Calculated properties

α-cristobalite SiO2(101) with surface Si-H at 4.9 per square nanometre, O atom (in HO2; bonded to H and O; donating an H bond to O) of reacted O3 (split into OH (with H from the slab, on Si) and HO2 (with H from the slab, on Si)), adsorbed at a surface density of 0.61 × 10¹⁴ per cm² by r²SCAN ΔSCF on r²SCAN+rVV10 geometries (remark: its lab check passed, but had no case like this; other products may be lower; less sure, as electrons probably drifted into a level that the hole pulls down) → BE(O 1s) relative to E_vac of the surface prior to adsorption (single-line experimental calibration) 539.35 eV, binding energy offset of the oxygen 1s photoemission peak from the substrate's own peak 1.62 eV, O 1s XPS shift due to final-state effects, measured from the substrate's own peak 0.25 eV
Sr5Hf4O13 in Cmc21 by r²SCAN+rVV10 with PBEsol's Born charges and ε∞ (remark: not checked against measurements) → low-frequency dielectric constant (at 0 K) 25.0